Ge6 Ir4 Sr1 (I-42m) by r2SCAN meta-GGA → D(EF) 0.16 per eV per atom
As1 I1 Sr1 Zn1 (R-3m) by r²SCAN+rVV10 → average QTAIM charge of Sr 1.46 e, average QTAIM charge of Zn 0.55 e, average QTAIM charge of As -1.27 e, average QTAIM charge of I -0.74 e